According to PBEsol ΔSCF on r2SCAN+rVV10 geometries, a surface Ru atom (bonded to 6 Al and 4 Ru, and to 2 Cl of the adsorbate; 0.2 Å above the adsorbate-free surface's top heavy atom) beside reacted SnCl4 (split into Cl2Sn (on Ru) and 2 × Cl (on Al and Ru)) on bare RuAl(110) (coverage 1.00 per nm²) (remark: its lab check passed, but had no case like this; its calibration, in a metal, may not carry over; other products may be lower) has a Ru 3d5/2 binding energy (referenced to the Fermi level, calibrated to one measured line) of 278.89 eV. At the r2SCAN with a full core hole level, the mean spectrum of 32 random O atoms in InGaZnO4 (amorphous, low density, 5.53 g/cm³) (undefected, smeared by 1 eV, with the energy correction that puts the ZnO peak at its measured position) (remark: such values missed their lab check; a learned potential made the glass) shows a photon energy at which the O K-edge absorption cross section first reaches 0.25 Mb of 531.90 eV, an O K-edge XAS centroid (528–548 eV) of 538.53 eV and a position of the only O K-edge absorption peak of 534.0 eV.